First-principles data

formula; symmetry; theory; remark; result
Ba2 Ca1 S1 Se3 Sn1; Pm, #6; PET-MAD-S 1.6 (machine-learned potential); -; "shear modulus (Hill average) 25.77 GPa; Young's modulus (Hill average) 64.16 GPa; highest zone-centre vibration of the computed cell 201.8 cm⁻¹; energy of mixing from Ba2CaSnSe4 and Ba2CaSnS4 in the P2/m structure 4.135 meV/atom; Poisson's ratio (Hill average) 0.245; longitudinal speed of sound in a polycrystal 4.007 km/s"
magnesium mercury zinc selenide (Mg₂HgZnSe₄); R3m, #160; PET-MAD-S 1.6 (machine-learned potential); -; "shear modulus (Hill average) 17.52 GPa; Young's modulus (Hill average) 46.99 GPa; elastic constant C11 76.25 GPa; elastic constant C12 35.81 GPa; elastic constant C13 34.09 GPa; elastic constant C33 83.58 GPa"
LiAg2Al3Te6; P31m; PET-OMAD-S (machine-learned potential); -; "shear modulus (Hill average) 13.33 GPa; Young's modulus (Hill average) 36.58 GPa; highest zone-centre vibration of the computed cell 336.3 cm⁻¹; energy of mixing from AgAlTe2 and LiAlTe2 in the P3m1 structure -1.246 meV/atom; Poisson's ratio (Hill average) 0.372; longitudinal speed of sound in a polycrystal 3.405 km/s"
gallium telluride (Ga₂Te₅); I4/m, #87; GGA-PBEsol; -; "shear modulus (Hill average) 19.82 GPa; Young's modulus (Hill average) 46.15 GPa; elastic constant C11 50.38 GPa; elastic constant C12 2.22 GPa; elastic constant C13 9.52 GPa"
TiRh3In2; P4/mmm; MACE-MPA-0 (machine-learned potential); -; "shear modulus (Hill average) 36.85 GPa; Young's modulus (Hill average) 101.2 GPa; elastic constant C11 173.8 GPa; elastic constant C12 132.2 GPa; elastic constant C13 123.8 GPa; elastic constant C33 131.1 GPa"
In2Ga3P3Te2Se; Pmm2; MACE-MPA-0 (machine-learned potential); -; "shear modulus (Hill average) 20.09 GPa; Young's modulus (Hill average) 52.76 GPa; highest zone-centre vibration of the computed cell 331.7 cm⁻¹; energy of mixing from In2Ga3P3Se3 and In2Ga3P3Te3 in the Pmm2 structure 3.442 meV/atom; Poisson's ratio (Hill average) 0.313; longitudinal speed of sound in a polycrystal 3.874 km/s"
PdCu2Al3; P4/mmm; SevenNet-l3i5 (machine-learned potential); -; "shear modulus (Hill average) 14.01 GPa; Young's modulus (Hill average) 40.48 GPa; elastic constant C11 122.1 GPa; elastic constant C12 121.2 GPa; elastic constant C13 123.2 GPa; elastic constant C33 131.8 GPa"
intermetallic NiCuGa; Amm2, #38; PET-OMat-S (machine-learned potential); -; "shear modulus (Hill average) 44.45 GPa; Young's modulus (Hill average) 117.3 GPa; Poisson's ratio (Hill average) 0.320; longitudinal speed of sound in a polycrystal 4.773 km/s; transverse speed of sound in a polycrystal 2.458 km/s; elastic Debye temperature 336.5 K"
La2CaSnO6; R-3; GGA-PBEsol; -; "shear modulus (Hill average) 53.79 GPa; Young's modulus (Hill average) 137.5 GPa; elastic constant C11 216.7 GPa; elastic constant C12 95.33 GPa; elastic constant C13 45.74 GPa"
B2 O6 Sr1 Y1; R3̄, #148; GGA-PBEsol; -; "shear modulus (Hill average) 32.49 GPa; Young's modulus (Hill average) 86.96 GPa; elastic constant C11 164.5 GPa; elastic constant C12 73.99 GPa; elastic constant C13 69.78 GPa; elastic constant C33 91.55 GPa"
RbKTl2BrCl3; Pm; PET-MAD-S 1.6 (machine-learned potential); -; "shear modulus (Hill average) 7.57 GPa; Young's modulus (Hill average) 19.88 GPa; highest zone-centre vibration of the computed cell 142.9 cm⁻¹; energy of mixing from RbKTl2Cl4 and RbKTl2Br4 in the P2/m structure 1.645 meV/atom; Poisson's ratio (Hill average) 0.313; longitudinal speed of sound in a polycrystal 2.541 km/s"
CdI2-type NiTe₂; -; PET-OMAD-S (machine-learned potential); -; "shear modulus (Hill average) 27.50 GPa; Young's modulus (Hill average) 72.58 GPa; elastic constant C11 131.6 GPa; elastic constant C12 43.89 GPa; elastic constant C13 43.63 GPa; elastic constant C33 88.68 GPa"
B3 MgSe; -; GGA-PBEsol; -; "shear modulus (Hill average) 15.10 GPa; Young's modulus (Hill average) 41.02 GPa; elastic constant C11 59.24 GPa; elastic constant C12 42.57 GPa; elastic constant C44 22.47 GPa"
Hf2TiSiC4; P3m1; MACE-MPA-0+D3(BJ) (machine-learned potential); doubtful: it relaxed to a cell whose proportions differ from the given one's by over 8%; "shear modulus (Hill average) 21.46 GPa; Young's modulus (Hill average) 61.51 GPa; elastic constant C11 214.3 GPa; elastic constant C12 190.9 GPa; elastic constant C13 115.0 GPa; elastic constant C33 164.9 GPa"
iridium ruthenium germanide (IrRuGe₄); P4/mmm, #123; MACE-MPA-0 (machine-learned potential); -; "shear modulus (Hill average) 18.11 GPa; Young's modulus (Hill average) 52.06 GPa; elastic constant C11 169.1 GPa; elastic constant C12 115.0 GPa; elastic constant C13 130.1 GPa; elastic constant C33 160.9 GPa"
Pb3Ge11; R3m; PET-OMAD-S (machine-learned potential); -; "shear modulus (Hill average) 22.15 GPa; Young's modulus (Hill average) 57.90 GPa; elastic constant C11 80.98 GPa; elastic constant C12 33.08 GPa; elastic constant C13 32.16 GPa; elastic constant C33 93.29 GPa"
Li7O2I3; I4/mmm; PET-OMat-S (machine-learned potential); -; "shear modulus (Hill average) 11.17 GPa; Young's modulus (Hill average) 28.09 GPa; elastic constant C11 50.64 GPa; elastic constant C12 18.50 GPa; elastic constant C13 7.60 GPa; elastic constant C33 22.83 GPa"
As4 Cd1 In2 Si1; I4̄2m, #121; PET-OMAD-S (machine-learned potential); -; "shear modulus (Hill average) 27.17 GPa; Young's modulus (Hill average) 70.46 GPa; elastic constant C11 83.59 GPa; elastic constant C12 46.77 GPa; elastic constant C13 45.63 GPa; elastic constant C33 77.17 GPa"
As1 In3 P2; Imm2, #44; PET-MAD-S 1.6 (machine-learned potential); -; "shear modulus (Hill average) 27.72 GPa; Young's modulus (Hill average) 72.29 GPa; Poisson's ratio (Hill average) 0.304; Vickers hardness (empirical estimate) 4.185 GPa; longitudinal speed of sound in a polycrystal 4.433 km/s; transverse speed of sound in a polycrystal 2.352 km/s"
intermetallic HfAu₆Ga; P4/mmm, #123; PET-OMat-S (machine-learned potential); doubtful: it relaxed to a cell whose proportions differ from the given one's by over 8%; "shear modulus (Hill average) 9.33 GPa; Young's modulus (Hill average) 27.22 GPa; elastic constant C11 120.0 GPa; elastic constant C12 110.7 GPa; elastic constant C13 110.9 GPa; elastic constant C33 111.3 GPa"
lanthanum tin antimonide (LaSn₂Sb); P4/mmm, #123; MACE-MPA-0 (machine-learned potential); -; "shear modulus (Hill average) 18.54 GPa; Young's modulus (Hill average) 50.05 GPa; elastic constant C11 79.08 GPa; elastic constant C12 52.92 GPa; elastic constant C13 44.97 GPa; elastic constant C33 63.22 GPa"
intermetallic La₂RuPd; Amm2, #38; PET-OMat-S (machine-learned potential); -; "shear modulus (Hill average) 17.38 GPa; Young's modulus (Hill average) 47.69 GPa; Poisson's ratio (Hill average) 0.372; longitudinal speed of sound in a polycrystal 3.223 km/s; transverse speed of sound in a polycrystal 1.456 km/s; elastic Debye temperature 168.1 K"
nickel tungsten fluoride (NiWF₆); R3̄, #148; PET-OMat-S (machine-learned potential); -; "shear modulus (Hill average) 20.30 GPa; Young's modulus (Hill average) 47.40 GPa; elastic constant C11 43.96 GPa; elastic constant C12 -2.85 GPa; elastic constant C13 23.61 GPa; elastic constant C33 67.95 GPa"
Ga5AlN2P4; P3m1; GGA-PBEsol; -; "shear modulus (Hill average) 51.35 GPa; Young's modulus (Hill average) 131.3 GPa; elastic constant C11 164.2 GPa; elastic constant C12 65.26 GPa; elastic constant C13 54.37 GPa; elastic constant C33 217.8 GPa"